yttrium nitride (Y4N3) (space group R-3m, No. 166) by optB86b-vdW → volume 17.1 Å³/atom
Zn2HgK2GeTe6 (space group C2/c, No. 15), temperature: 300 by r2SCAN+rVV10 → lattice thermal conductivity in its best direction at 300 K by the Boltzmann equation in r2SCAN 0.31 W/(m K), mean lattice thermal conductivity with one isotope of each element at 300 K by the Boltzmann equation in r2SCAN 0.26 W/(m K), share of the heat-carrying phonons' scattering that is by four-phonon collisions at 300 K by the Boltzmann equation in r2SCAN 21.8 %, free path beyond which half of the heat is carried at 300 K by the Boltzmann equation in r2SCAN 3.9 nm, lattice thermal conductivity along a at 300 K by the Boltzmann equation in r2SCAN 0.30 W/(m K), lattice thermal conductivity along b at 300 K by the Boltzmann equation in r2SCAN 0.27 W/(m K)
Tl2HgS4 (space group I-42m) by r2SCAN+rVV10 → shear modulus 14 GPa, Young's modulus 37 GPa
nickel oxide (Ni5O8) (space group R-3m, No. 166) by r2SCAN+U → density 5.25 g/cm³, energy above competing phases 59 meV/atom
lithium magnesium copper germanide (LiMg4Cu4Ge4) (space group Pmm2, No. 25) by r2SCAN+rVV10 → shear modulus 42 GPa, Young's modulus 107 GPa
spinel Co2MgO4, temperature: 300 by Boltzmann equation in PET-MAD, on a structure that the potential relaxed and DFT didn't → share of the lattice thermal conductivity that is tunnelling between modes at 300 K by the Boltzmann equation in a learned potential 1.49 %, share of the heat-carrying phonons' scattering that is by four-phonon collisions at 300 K by the Boltzmann equation in a learned potential 1.8 %, free path beyond which half of the heat is carried at 300 K by the Boltzmann equation in a learned potential 203.5 nm, lattice thermal conductivity along a at 300 K by the Boltzmann equation in a learned potential 73.82 W/(m K), lattice thermal conductivity along b at 300 K by the Boltzmann equation in a learned potential 73.82 W/(m K), lattice thermal conductivity along c at 300 K by the Boltzmann equation in a learned potential 73.82 W/(m K)
Mg2Nb3AlB12 (space group P6/mmm), spin-orbit: if heavy by anisotropic Eliashberg theory in r2SCAN → superconducting temperature by anisotropic Eliashberg theory in r2SCAN, with any correction for spin-orbit coupling 1.8 K
Pb3O2(SO4) (space group P21/m) by DFT (r2SCAN) → density 7.50 g/cm³, energy above competing phases 7 meV/atom, cohesive energy 4.31 eV/atom [observed: density 7.59 g/cm³ (β, monoclinic)]
scandium sulfide (Sc4S3) (space group Cmmm, No. 65) by DFT (r2SCAN) → volume 19.2 Å³/atom
ilmenite-type TiSnO3 (space group R-3) by G₀W₀@r2SCAN, before the exciton → computed band gap by G0W0, before the exciton 2.85 eV
Be4MgTeSe4 (space group I-4, No. 82) by r2SCAN+rVV10 → bulk modulus 70 GPa
Gd2Si2O7 (space group Fd-3m, No. 227), temperature: 300 by DFT (r2SCAN) (remark: without scattering by spins) → lattice thermal conductivity in its best direction at 300 K by the Boltzmann equation in r2SCAN 5.86 W/(m K), mean lattice thermal conductivity with one isotope of each element at 300 K by the Boltzmann equation in r2SCAN 5.96 W/(m K), lattice thermal conductivity along a at 300 K by the Boltzmann equation in r2SCAN 5.86 W/(m K), lattice thermal conductivity along b at 300 K by the Boltzmann equation in r2SCAN 5.86 W/(m K), lattice thermal conductivity along c at 300 K by the Boltzmann equation in r2SCAN 5.86 W/(m K)